Simulation summary

Calculations on Na2Ca11Mg21Ga2O36 [P3m1] with PBE0 yield a V/N of 10.7 Å³ per atom.